| Formula | Space group | Case | Method | Result |
|---|---|---|---|---|
| 6H-silicon carbide | P63mc | +1% (11-20) biaxial strain | DFT (PBEsol) | energy relative to the unstrained cell 3.491 meV/atom; mean in-plane stress, positive in tension 5.342 GPa |
| AgIn2PSe2 | I-4m2 | +1% (001) biaxial strain | PET-MAD-S 1.6 (machine-learned potential) | energy relative to the unstrained cell 0.890 meV/atom; mean in-plane stress, positive in tension 0.519 GPa |
| ordered Ga0.25Al0.75Sb0.25As0.75 | R3m | uniaxial [1-100] strain of -1.2% | DFT (PBEsol) | energy relative to the unstrained cell 1.089 meV/atom; uniaxial stress, positive in tension -1.196 GPa |
| Al2SnSe | I-42d | +3% (110) biaxial strain | DFT (PBEsol) | energy relative to the unstrained cell 14.73 meV/atom; mean in-plane stress, positive in tension 2.857 GPa |